When Ca2ThBr6 (space group P21/m) is calculated with HSE, the theoretical direct gap Eg^dir is 0.89 eV.